C4H10Cl2CuN2O4 [C2/c]; r2SCAN+rVV10; computed smallest direct gap: 1.75 eV